Calculated properties

Task: estimate the DFT-PBEsol result for MgPt6Zn (Fm-3m).
Answer: lowest zone-center optical phonon frequency (negative if imaginary) 71.11 cm^-1, λ_ep 0.487 and electron mean free path (EMFP) at 300 K 5.876 nm

Task: estimate the hybrid DFT (HSE06) result for ordered In₀.₂Al₀.₈Sb (Cm).
Answer: lowest zone-center optical phonon frequency (negative if imaginary) 47.59 cm^-1